Computed values

- CoLaO2 (R-3m): PBE average volume per atom 18.3 Å3/atom
- RhReW2 (Pmm2), without spin polarization: r²SCAN formation enthalpy 0.08 eV atom⁻¹
- Be2P3O6F7 (I212121): HSE06 computed bandgap energy 8.26 eV
- Ra3AsI3 (C2): r2SCAN+rVV10 volumetric mass density 6.37 g/cm3, energy above the convex hull of competing phases 29 meV atom⁻¹, cohesive energy 3.56 eV atom⁻¹